First-principles data

LAK on r2SCAN geometries gives an O atom (bonded to 2 Ga; 3.89 Å from the defect) at an O vacancy (charge +2; the missing O was bonded to 3 Ga; nearest metals Ga at 1.8 Å, Ga at 2.5 Å, Ga at 2.5 Å, Ga at 2.5 Å and Ga at 3.1 Å) in amorphous Ga2O3 (remark: such values missed their lab check; a learned potential made the glass; includes a lasting rearrangement of the glass) a quadrupole coupling C_Q of ¹⁷O of 4.51 MHz.
LAK on r2SCAN geometries gives an O atom (bonded to 2 In and 1 Ga; 3.12 Å from the defect) at an O vacancy (charge 0; the missing O was bonded to 1 In and 2 Ga; nearest metals Ga at 1.5 Å, Ga at 1.7 Å, In at 2.3 Å, In at 3.5 Å and In at 3.6 Å) in amorphous In-Ga oxide (In:Ga = 1:1) (remark: such values missed their lab check; a learned potential made the glass) a quadrupole coupling C_Q of ¹⁷O of 2.95 MHz.
r²SCAN gives an O atom (bonded to 1 In, 1 Ga and 1 Zn; 3.19 Å from the defect) at an O vacancy with one H 3.0 Å away (charge -1; as H on metal; the missing O was bonded to 2 Ga and 1 Zn; the metals nearest to the vacant site are Zn at 1.8 Å, In at 2.0 Å, In at 2.5 Å, Ga at 3.3 Å and Ga at 3.5 Å) in amorphous oxide with a metal composition of In:Ga:Zn = 2:3:1 (remark: such values missed their lab check; a learned potential made the glass; metals trap two of the electrons, and in HSE06 such forms are almost never as stable as charge +1; includes a lasting rearrangement of the glass) a quadrupole coupling C_Q of ¹⁷O of 5.30 MHz and a field-gradient asymmetry η of 0.32.
r²SCAN predicts that an O atom (bonded to 2 In and 2 Zn; 3.72 Å from the defect) at interstitial H (charge +1; as a hydroxyl; nearest metals Zn at 2.3 Å, Zn at 2.5 Å, In at 2.7 Å, In at 2.7 Å and In at 2.7 Å) in indium zinc oxide (amorphous, 1 In per 2 Zn) (remark: such values missed their lab check; a learned potential made the glass) has a quadrupole coupling C_Q of ¹⁷O of 4.93 MHz and a field-gradient asymmetry η of 0.08.
LAK on r2SCAN geometries predicts that an O atom (bonded to 2 In and 1 Zn; to 2 In and 2 Zn without the defect; 2.32 Å from the defect) at an O vacancy with one H 4.0 Å away (charge -1; as H on metal; the missing O was bonded to 2 In and 1 Ga; the metals nearest to the vacant site are Zn at 1.7 Å, In at 2.0 Å, In at 2.5 Å, Zn at 3.0 Å and Ga at 3.5 Å) in non-crystalline InGaZnO₄ formed by cooling at 270 kelvin per picosecond (remark: such values missed their lab check; a learned potential made the glass; it may ionize in a larger cell; metals trap two of the electrons, and in HSE06 such forms are almost never as stable as charge +1) has a quadrupole coupling C_Q of ¹⁷O of 5.88 MHz.
r²SCAN predicts that an O atom (bonded to 1 Ga and 2 Zn; 2.71 Å from the defect) at an O vacancy with one H 2.1 Å away (charge -1; as H on metal; the missing O was bonded to 1 In and 3 Zn; the metals nearest to the vacant site are Zn at 1.6 Å, Zn at 1.9 Å, In at 2.0 Å, Zn at 2.7 Å and Zn at 3.3 Å) in amorphous oxide with a metal composition of In:Ga:Zn = 3:1:1 (remark: such values missed their lab check; a learned potential made the glass; it may ionize in a larger cell; metals trap two of the electrons, and in HSE06 such forms are almost never as stable as charge +1; the sign means little, as η is near 1) has a quadrupole coupling C_Q of ¹⁷O of 4.35 MHz and a field-gradient asymmetry η of 0.96.
r²SCAN predicts that an O atom (bonded to 1 In, 1 Ga and 1 Zn at 1.87 to 2.07 Å) in amorphous oxide with a metal composition of In:Ga:Zn = 1:4:1 (defect-free, quenched sample 6) (remark: such values missed their lab check; a learned potential made the glass) has a quadrupole coupling C_Q of ¹⁷O of 3.62 MHz and a field-gradient asymmetry η of 0.57.
r²SCAN gives an O atom (bonded to 3 In at 2.05 to 2.14 Å) in amorphous oxide with a metal composition of In:Ga:Zn = 4:1:1 (defect-free, quenched sample 7) (remark: such values missed their lab check; a learned potential made the glass; the sign means little, as η is near 1) a quadrupole coupling C_Q of ¹⁷O of 4.66 MHz and a field-gradient asymmetry η of 0.94.
r²SCAN gives an O atom (bonded to 1 In, 1 Ga and 2 Zn at 1.91 to 2.19 Å) in amorphous In-Ga-Zn oxide (In:Ga:Zn = 2:1:2) (defect-free, quenched sample 6) (remark: such values missed their lab check; a learned potential made the glass) a quadrupole coupling C_Q of ¹⁷O of 1.99 MHz and a field-gradient asymmetry η of 0.67.
LAK on r2SCAN geometries gives an O atom (bonded to 2 Ga and 1 Zn; 3.24 Å from the defect) at interstitial H (charge -1; as H on metal; nearest metals Zn at 1.6 Å, Zn at 1.7 Å, Ga at 2.8 Å, Ga at 3.3 Å and Zn at 3.4 Å) in gallium zinc oxide (amorphous, 1 Ga per 1 Zn) (remark: such values missed their lab check; a learned potential made the glass; usually not the lowest form at this charge; includes a lasting rearrangement of the glass) a quadrupole coupling C_Q of ¹⁷O of 4.57 MHz.
HSE06 on r2SCAN geometries gives an O atom (bonded to 3 In, 1 Ga and 1 Zn at 1.92 to 2.51 Å) in amorphous oxide with a metal composition of In:Ga:Zn = 3:2:1 (defect-free, quenched sample 5) (remark: such values missed their lab check; a learned potential made the glass) a quadrupole coupling C_Q of ¹⁷O of 3.24 MHz.
HSE06 on r2SCAN geometries gives an O atom (bonded to 3 Ga; 3.96 Å from the defect) at interstitial H (charge -1; as H on metal; nearest metals Ga at 1.6 Å, In at 2.5 Å, In at 2.8 Å, In at 3.0 Å and Ga at 3.2 Å) in indium gallium oxide (amorphous, 2 In per 1 Ga) (remark: such values missed their lab check; a learned potential made the glass; usually not the lowest form at this charge) a quadrupole coupling C_Q of ¹⁷O of 5.50 MHz.
r²SCAN predicts that an O atom (bonded to 2 Ga and 1 Zn; 2.99 Å from the defect) at an O vacancy (charge +2; the missing O was bonded to 3 Ga; nearest metals Ga at 2.0 Å, Ga at 2.2 Å, Ga at 2.2 Å, Ga at 3.1 Å and Ga at 3.6 Å) in gallium zinc oxide (amorphous, 5 Ga per 1 Zn) (remark: such values missed their lab check; a learned potential made the glass) has a quadrupole coupling C_Q of ¹⁷O of 5.35 MHz and a field-gradient asymmetry η of 0.46.
LAK on r2SCAN geometries predicts that an O atom (bonded to 2 In and 2 Ga; 3.54 Å from the defect) at an O vacancy (charge 0; the missing O was bonded to 1 In and 2 Ga; nearest metals Ga at 1.4 Å, In at 1.7 Å, Ga at 2.6 Å, Ga at 3.5 Å and Ga at 3.5 Å) in amorphous In-Ga oxide (In:Ga = 1:5) (remark: such values missed their lab check; a learned potential made the glass; includes a lasting rearrangement of the glass) has a quadrupole coupling C_Q of ¹⁷O of 3.44 MHz.
r²SCAN predicts that an O atom (bonded to 3 In and 1 Zn at 1.89 to 2.23 Å) in indium zinc oxide (amorphous, 5 In per 1 Zn) (defect-free, quenched sample 5) (remark: such values missed their lab check; a learned potential made the glass) has a quadrupole coupling C_Q of ¹⁷O of -1.88 MHz and a field-gradient asymmetry η of 0.68.
HSE06 on r2SCAN geometries predicts that an O atom (bonded to 1 Ga and 2 Zn; 2.93 Å from the defect) at an O vacancy (charge 0; the missing O was bonded to 1 Ga and 2 Zn; nearest metals Zn at 1.6 Å, Ga at 1.6 Å, Zn at 2.1 Å, Zn at 3.3 Å and Ga at 3.3 Å) in amorphous oxide with a metal composition of In:Ga:Zn = 1:1:2 (remark: such values missed their lab check; a learned potential made the glass; includes a lasting rearrangement of the glass) has a quadrupole coupling C_Q of ¹⁷O of 3.97 MHz.